DFT results

When gaseous NiPr2 (name: diisopropylaminyl radical) is calculated with PBE0-D3(BJ)//ωB97X-D3(BJ) (remark: this method's mean absolute error is over its lab check's limit), the electron affinity E(optimized neutral) − E(optimized anion) is 0.63 eV.

We ran ωB97M-V//ωB97X-D3(BJ) on gaseous SiH3CH2CH2 (remark: not checked against measurements) and found that its electron affinity (adiabatic, anion in loosely held pieces) is 0.60 eV.

When gaseous WF4(OH) (name: tetrafluoro(hydroxo)tungsten) is calculated with PBE0-D3(BJ)//ωB97X-D3(BJ) (remark: not checked against measurements; a ground state's spin is unsure), the electron affinity E(optimized neutral) − E(optimized anion) is 1.77 eV and the anion vertical electron detachment energy (VEDE) is 2.54 eV.

We ran ωB97M-V//ωB97X-D3(BJ) on gaseous SbFBr (name: bromofluoroantimony) (remark: not checked against measurements; a ground state's spin is unsure) and found that its electron affinity E(optimized neutral) − E(optimized anion) is 1.72 eV and its anion vertical electron detachment energy (VEDE) is 1.83 eV.

We ran CCSD(T)//ωB97X-D3(BJ) on gaseous Si(OMe)(OEt) (name: ethoxo(methoxo)silicon) (remark: not checked against measurements; more diffuse functions might bind the anion more; the ion is at best metastable) and found that its electron affinity E(optimized neutral) − E(optimized anion) is -0.22 eV and its anion vertical electron detachment energy (VEDE) is 0.11 eV.

We ran CCSD(T)//ωB97X-D3(BJ) on gaseous RhF (name: rhodium monofluoride) (remark: not checked against measurements; a ground state's spin is unsure) and found that its electron affinity E(optimized neutral) − E(optimized anion) is 1.35 eV.

We ran ωB97M-V//ωB97X-D3(BJ) on gaseous BH3(PH3) (name: trihydrido(phosphine)boron) (remark: not checked against measurements; the ion is at best metastable; a dipole-bound anion wouldn't show in this basis) and found that its electron affinity (adiabatic, anion in loosely held pieces) is -0.23 eV.

We ran ωB97M-V//ωB97X-D3(BJ) on gaseous CrH (name: chromium monohydride) (remark: not checked against measurements; a ground state's spin is unsure; spin-contaminated) and found that its electron affinity E(optimized neutral) − E(optimized anion) is 0.46 eV and its anion vertical electron detachment energy (VEDE) is 0.48 eV.

When gaseous Co(C2Me2)(NO) (name: (2-butyne)(nitrosyl)cobalt) is calculated with ωB97M-V//ωB97X-D3(BJ) (remark: not checked against measurements; spin-contaminated), the electron affinity E(optimized neutral) − E(optimized anion) is 0.95 eV.

When gaseous SnMe3Ph (name: trimethyl(phenyl)tin) is calculated with PBE0-D3(BJ)//ωB97X-D3(BJ) (remark: not checked against measurements; the ion is at best metastable), the electron affinity E(optimized neutral) − E(optimized anion) is -0.54 eV and the anion vertical electron detachment energy (VEDE) is 0.72 eV.

We ran r2SCAN-D4//ωB97X-D3(BJ) on gaseous AlMe2(CH2Ph) (name: (benzyl)dimethylaluminium) (remark: not checked against measurements) and found that its electron affinity E(optimized neutral) − E(optimized anion) is 0.38 eV and its anion vertical electron detachment energy (VEDE) is 1.09 eV.

When gaseous CH2ClBr (name: bromochloromethane) is calculated with PBE0-D3(BJ)//ωB97X-D3(BJ) (remark: not checked against measurements), the electron affinity (adiabatic, anion in loosely held pieces) is 0.94 eV.

When gaseous MoF2(NH2) (name: amidodifluoromolybdenum) is calculated with r2SCAN-D4//ωB97X-D3(BJ) (remark: not checked against measurements; a ground state's spin is unsure), the electron affinity E(optimized neutral) − E(optimized anion) is 0.65 eV and the anion vertical electron detachment energy (VEDE) is 0.68 eV.

We ran r2SCAN-D4//ωB97X-D3(BJ) on gaseous Ir(SiH3)(CO) (name: carbonyl(silyl)iridium) (remark: not checked against measurements; includes a large, rough spin-orbit shift) and found that its electron affinity E(optimized neutral) − E(optimized anion) is 1.99 eV.

We ran r2SCAN-D4//ωB97X-D3(BJ) on gaseous Mo(PH3) (name: (phosphine)molybdenum) (remark: not checked against measurements; a species has a lower, rearranged form; the ion is at best metastable) and found that its electron affinity E(optimized neutral) − E(optimized anion) is 0.21 eV.

When gaseous AlMe2(OMe2) (name: (dimethyl ether)dimethylaluminium) is calculated with ωB97M-V//ωB97X-D3(BJ) (remark: not checked against measurements), the electron affinity (adiabatic, anion in loosely held pieces) is 0.46 eV.